Computed values

An arsenic vacancy (VAs) in In7AlAs8 [F-43m] was studied in the study of a defect in DD-RSH-CAM (with r²SCAN+rVV10's lattice and size correction), where its DD-RSH-CAM depth of the deepest anion vacancy defect level, measured from the nearer of the VBM and CBM equals 0.04 eV.